Simulation summary

- a-InGaZnO4 model prepared by cooling at 3 K/ps, O atom (bonded to 2 In, 1 Ga and 1 Zn; 2.93 Å from the defect) at an O vacancy holding one H (charge -1; as H on metal; the missing O was bonded to 2 In and 1 Ga; nearest metals Ga at 1.7 Å, In at 1.8 Å, In at 2.2 Å, Ga at 3.3 Å and Zn at 3.5 Å): r2SCAN (remark: not checked against measurements; a learned potential made the glass; it may ionize in a larger cell; metals trap two of the electrons, and in HSE06 such forms are almost never as stable as charge +1; without the cell's charged background, about 0.2 eV higher per unit of positive charge; with the core hole its sign may differ) O 1s XPS binding energy shift (initial-state approximation) referenced to the mean of all O sites in the defect-free film 0.25 eV, initial-state ΔBE(O 1s) vs. the same atom without the defect 0.07 eV